crystal & symmetry & system & functional & remark & result \\
\hline
a free-standing (100) film of 3 cation layers cut from tetragonal (P42/nmc) HfO2 & - & indexed on a 3.6 × 3.6 × 5.2 Å cell, bare & HSE06 on r2SCAN+rVV10 geometries & not checked against measurements; the film left that phase as it relaxed, and what it became depends on the search & excess energy per surface area (mean of both faces, relative to the crystal) 1.383 J/m²; energy relative to the bulk monoclinic (P21/c) phase 1212.8 meV per cation; magnitude of the difference between its faces' vacuum levels 0.00 eV \\
polar orthorhombic (Pca21) HfO2 with Er on 6.25% of the cation sites and compensating vacancies on 1.56% of the O sites & - & (001)-oriented film, ε = -2% (biaxial), one Hf30Er2O63 special quasirandom structure, monodomain, x1 along the long cell axis, x3 along P referenced to fluorite & LDA & not checked against measurements & piezoelectric constant e33 -0.91 C/m²; piezoelectric constant e31 -0.50 C/m²; piezoelectric constant e32 -1.41 C/m²; piezoelectric constant e15 0.07 C/m²; piezoelectric constant e24 0.83 C/m² \\
beta-gallium oxide & - & Fe incorporated on the Ga sublattice, +1 charge state, total spin 2, Ga site with 6 bonds to O averaging 2.00 Å, approximate point group C1 & PBEsol on HSE06 geometries & the ground state is unsure & net spin on all the Fe atoms 3.20 electrons; net spin on all the Ga atoms 0.06 electrons; net spin on all the O atoms 0.74 electrons \\
gas-phase bond fission of SnO(OH) yielding Sn(OH) + O & - & - & ωB97M-V//ωB97X-D3(BJ) & not checked against measurements & bond dissociation energy at 0 K 3.54 eV \\
interstitial H at the Σ11 (113)[1-10] symmetric tilt grain boundary in L12 Al3Sc & - & solute coverage of 0.9 nm⁻² & r²SCAN & not checked against measurements & segregation energy from the same sort of site in bulk Al3Sc (negative if bound) (most stable site) -0.81 eV \\
Si(100)-(2×1), with one H on each dimer atom & - & etch step (*Si)2(*SiH)SiF + HF(g) → (*Si)2SiF2 + *SiH2 (HF breaking the Si-Si dimer bond; doped with P; P in place of a subsurface Si, two bonds from the site), 1.18 nm² cell & HSE06-D3(BJ)//r2SCAN+rVV10 & not checked against measurements; a state is metallic, and so sensitive to the k-mesh; for very heavy doping, and the dopant's effect is uncertain by about 0.1 eV; its electronic state is in doubt & reaction energy (from the separated reactants to the product) -1.20 eV \\
gaseous NbEtCl4 & - & name: tetrachloro(ethyl)niobium & binary-encounter-Bethe (BEB) theory on Hartree-Fock orbitals with an ωB97M-V threshold & not checked against measurements; Hartree-Fock's electronic state may differ from DFT's & electron-impact ionization rate coefficient (Maxwellian electrons, kT = 2 eV) 2.9e-16 m³/s; electron-impact ionization rate coefficient (Maxwellian electrons, kT = 3 eV) 3e-15 m³/s; electron-impact ionization rate coefficient (Maxwellian electrons, kT = 5 eV) 2.4e-14 m³/s; electron-impact ionization rate coefficient (Maxwellian electrons, kT = 10 eV) 1.4e-13 m³/s \\
polar-oriented Al0.25Ga0.75N with Si3N4 overlayers & - & N atom (bonded to 1 Al at 1.89 Å and 3 Ga at 1.95 Å; 1.4 Å into the Al0.25Ga0.75N from the interface at the metal face (0001) of Al0.25Ga0.75N) in a stack & HSE & one small model of the interface & intrinsic-atomic-orbital (IAO) charge of N (ground state) -0.91 e \\
the reaction cyclo[CCCCHCH(O)CH]* → cyclo[CCCCCH(O)CH]* + H* on Mo(110) & - & - & harmonic transition-state theory on RPBE//rev-vdW-DF2 & - & log10 of the forward rate constant in s⁻¹ (200 °C) 5.7; log10 of the forward rate constant in s⁻¹ (300 °C) 7.0; log10 of the forward rate constant in s⁻¹ (400 °C) 7.9; log10 of the backward rate constant in s⁻¹ (300 °C, per site at unit coverages) 5.0 \\
gallium nitride & - & N vacancy defect neighboring In incorporated on the Ga sublattice, N↑ − N↓ equivalent to 1 μB at q = +2 and 0 μB at q = +1 & HISS & such barriers missed their lab check, and real ones can be far lower & Marcus capture barrier (electron capture at charge +2) 2.14 eV; classical capture barrier from the configuration-coordinate curves (hole capture at charge +1) 0.03 eV; Marcus capture barrier (hole capture at charge +1) 0.04 eV \\
Ti2N & P42/mnm & Sn migration by the vacancy mechanism, on Ti's site, paired with a vacancy of Ti & r²SCAN & - & magnetic moment of Sn (at the transition state) 0.0 μB; relaxation volume (at the transition state) 4.9 Å³; shortest Sn-Ti distance (at the transition state) 2.63 Å; shortest Sn-N distance (at the transition state) 2.66 Å \\
alpha-quartz SiO2 & P3221 & C on O's site next to interstitial H, charge 0, spin 1/2, about C1 symmetry, nucleus: O with 2 Si at 1.61 to 1.62 Å, 2.85 Å from the atom with the most spin & r2SCAN on HSE06 geometries & - & quadrupole coupling eQVzz/h of ¹⁷O -4.92 MHz; net spin on the atom (in its Voronoi cell) 0.022 electrons \\
face-centred cubic Cu(111) contact with a 7-atomic-layer hexagonal close-packed Ru(0001) interlayer & - & written from the bottom layer up, lattice-matched with 13:12:13 surface cells, strains up to 1.8%, close-packed rows misoriented by 16° at the lower interface and 16° at the upper, upper lead in the same crystal orientation as the lower & r²SCAN & an idealized interface & interlayer spacing (between the Ru and the upper Cu) 2.29 Å; shortest Ru-Cu distance (between the Ru and the upper Cu) 2.46 Å \\
gas-phase reaction [InCl2(NH2)]2 → 2 InCl2(NH2) & - & - & ωB97M(2)//PBE0-D3(BJ) & not checked against measurements & dissociation enthalpy at 298 K 245.2 kJ/mol \\
dissociation of adsorbed SiBr2I2 into SiBrI2* and Br* on Si-terminated TaSi2(10-12) & - & - & harmonic transition-state theory on RPBE//rev-vdW-DF2 & the path may rise further; only an estimate, as no saddle converged; further bonds break past the saddle; the reactant is unbound in this method, so this means little & log10 of the forward rate constant in s⁻¹ (200 °C) 10.0; log10 of the forward rate constant in s⁻¹ (300 °C) 10.5; log10 of the forward rate constant in s⁻¹ (400 °C) 10.8 \\
polar tetragonal (P4mm) BaTiO3(001) slab between the (001) faces of two short-circuited iridium electrodes & - & 16 cation planes thick, ending in TiO2 below and BaO above, fcc Ir strained to fit the film, abrupt single-domain model, polarized toward the top interface & RPBE on r2SCAN+rVV10 geometries & not checked against measurements & out-of-plane electric field in the film (negative if it opposes the polarization) 1.5 MV/cm \\